Calculated properties

## Hf2Ta2SSe7 (space group P3m1), Nb-for-Ta substitution (NbTa) (next to 3 S and 3 Se), substituted fraction x = 1/6
DFT-r2SCAN results
near-Fermi-level density of states (DOS, window half-width ≈ 0.4 eV): 0.348 states/eV per atom

## Co3In2O8 (space group C2/m)
DFT-r2SCAN results
near-Fermi-level density of states (DOS, window half-width ≈ 0.4 eV): 0.433 states/eV per atom
spin polarization near EF: -51.85 %
modulus of rigidity (Hill average): 75.99 GPa
modulus of elasticity (Hill average): 202.7 GPa
largest single-site spin moment (m_max): 0.328 μ_B
isotropic Poisson ratio (VRH): 0.334

## Sc3ZrN4 (space group Cmmm), neutral N vacancy (VN) (next to 4 Sc and 2 Zr), 32-atom supercell, elemental reference states
r2SCAN+D3(BJ) results
formation enthalpy: 4.72 eV

## CrN (space group P63/mmc), (11-20) surface, 5.3 Å film
DFT (LDA) results
magnetic moment: 0.16 μB per atom

## FePd2Cu (space group I4/mmm)
HISS results
calculated E_gap: 0.00 eV

## VOF (001) (space group P41212), 9.1-Å-thick slab
r2SCAN+D3(BJ)-ATM results
largest single-site spin moment (m_max): 1.746 μ_B

## Co3Ni3Cu (space group P63/m)
DFT-PBEsol results
calculated E_gap: 0.00 eV

## ScCoTiSi2 (010) (space group C2/m), 5.8-Å-thick slab
DFT-PBEsol results
γ_surf: 2.40 J/m²

## rhombohedral BaBiO3, Sr-for-Bi substitution (SrBi) (site 2 of 2), substituted fraction x = 1/8
BEEF-vdW results
substitutional energy: -2.83 eV

## IrNi (100) (space group I41/amd), 3.6-Å-thick slab
TM results
WF: 5.32 eV

## U2S3OCl4 (space group R3m)
rVV10 results
calculated E_gap: 0.55 eV

## CaCuAs (110) (space group I41md), 7.2-Å-thick slab
HSEsol+SOC results
calculated lowest direct band-gap energy E_dir: 0.940 eV

## Mg2AgGeTe4 (space group I-42m), Ga-for-Ge substitution (GaGe), substituted fraction x = 1/5
DFT-PBEsol results
substitutional energy: -1.18 eV

## Be2SeTe (space group I-42d), Bi-for-Te substitution (BiTe), substituted fraction x = 1/16
DFT-r2SCAN results
total spin moment per cell: 1 μ_B
largest single-site spin moment (m_max): 0.185 μ_B

## TaAl2 (space group Pnma), Zr-for-Ta substitution (ZrTa), substituted fraction x = 1/8
DFT-r2SCAN results
near-Fermi-level density of states (DOS, window half-width ≈ 0.4 eV): 0.356 states/eV per atom

## CrB-type WB (100), 7.9-Å-thick slab
r2SCAN+rVV10 results
γ_surf: 4.22 J/m²